r2SCAN+rVV10 with HSE06 band edges run on NbRu (101) deposited on AgAlO₂ (10-10) (remark: this method failed a lab check: a barrier's change between two metals on one substrate) finished: n-type Schottky barrier height = 1.02 eV, p-type Schottky barrier height = 1.86 eV